{"formula": "SrCuF5", "sg": "C2/c", "xc": "a study of an altermagnet's splitting in HSE06 (with r2SCAN's k-mesh correction)", "remark": "from a coarse k-mesh", "average altermagnetic spin splitting (HSE06) [eV]": 0.020}
{"formula": "CsMgMn3As3", "sg": "Pma2", "xc": "a study of an altermagnet's splitting in HSE06 (with r2SCAN+rVV10's k-mesh correction)", "average altermagnetic spin splitting (HSE06) [eV]": 0.050}
{"formula": "LiFeF4", "sg": "P21212", "xc": "a test of r2SCAN+U's magnetic order (no splitting calculated)", "average altermagnetic spin splitting (HSE06) [eV]": 0.000}
{"formula": "beta-MnO2", "sg": "P42/mnm", "xc": "a test of r2SCAN's magnetic order (no splitting calculated)", "average altermagnetic spin splitting (HSE06) [eV]": 0.000}
{"formula": "KRuF4", "sg": "P21/c", "xc": "a test of r2SCAN's magnetic order (no splitting calculated)", "average altermagnetic spin splitting (HSE06) [eV]": 0.000}
{"formula": "FeAlO3", "sg": "R3c", "xc": "a study of an altermagnet's splitting in HSE06 (with r2SCAN+U's k-mesh correction)", "average altermagnetic spin splitting (HSE06) [eV]": 0.045}
{"formula": "FeCO3 (iron carbonate)", "sg": "No. 15", "xc": "a study of an altermagnet's splitting in HSE06 (with r2SCAN+U's k-mesh correction)", "average altermagnetic spin splitting (HSE06) [eV]": 0.028}
{"formula": "Ba4Cu2HgO8Zn", "sg": "No. 139", "xc": "a study of an altermagnet's splitting in HSE06 (with r2SCAN's k-mesh correction)", "remark": "from a coarse k-mesh", "average altermagnetic spin splitting (HSE06) [eV]": 0.079}
{"formula": "Ba2FeGe2O7", "sg": "No. 113", "xc": "HSE06", "average altermagnetic spin splitting (HSE06) [eV]": 0.000}
{"formula": "rutile-type manganese(II) fluoride", "xc": "a study of an altermagnet's splitting in HSE06 (with r2SCAN+U's k-mesh correction)", "average altermagnetic spin splitting (HSE06) [eV]": 0.058}
{"formula": "Ca2Fe2O5 (dicalcium ferrite)", "sg": "No. 121", "xc": "a study of an altermagnet's splitting in HSE06 (with r2SCAN+U+rVV10's k-mesh correction)", "average altermagnetic spin splitting (HSE06) [eV]": 0.130}
{"formula": "Co2Ga2S5", "sg": "C2", "xc": "a study of an altermagnet's splitting in HSE06 (with r2SCAN's k-mesh correction)", "average altermagnetic spin splitting (HSE06) [eV]": 0.090}
{"formula": "BaCoCuO3", "sg": "No. 15", "xc": "a test of r2SCAN's magnetic order (no splitting calculated)", "average altermagnetic spin splitting (HSE06) [eV]": 0.000}
{"formula": "ClHMnO", "sg": "No. 62", "xc": "a test of r2SCAN+U+rVV10's magnetic order (no splitting calculated)", "average altermagnetic spin splitting (HSE06) [eV]": 0.000}
{"formula": "CrCl2 (chromium(II) chloride)", "sg": "No. 58", "xc": "a test of r2SCAN+U+rVV10's magnetic order (no splitting calculated)", "average altermagnetic spin splitting (HSE06) [eV]": 0.000}
{"formula": "Mo3O5", "sg": "No. 15", "xc": "a test of r2SCAN+U's magnetic order (no splitting calculated)", "average altermagnetic spin splitting (HSE06) [eV]": 0.000}